Calculated properties

[PBE] aluminium niobate in Imm2, No. 44, (001) in-plane biaxial strain of +1%: strain energy = 1.121 meV/atom, average in-plane stress (tensile positive) = 1.093 GPa